DFT results

H-covered Si(110), reaction SiCl2(g) + H* → SiHCl2* (insertion in a surface bond) at a surface Si atom, 1.25 nm² cell by transition-state theory on ωB97M-V//r2SCAN+rVV10 (remark: not checked against measurements) => log10 of the number of barrier crossings per second per free site from the gas at 1 Torr, 400 °C -2.3, log10 of the number of barrier crossings per second per free site from the gas at 1 Torr, 600 °C -1.4, log10 of the number of barrier crossings per second per free site from the gas at 1 Torr, 800 °C -0.8, log10 of the number of barrier crossings per second per free site from the gas at 1 Torr, 1000 °C -0.3, log10[k(400 °C)/s⁻¹], starting from the adsorbed state 6.3, log10[k(600 °C)/s⁻¹], starting from the adsorbed state 7.7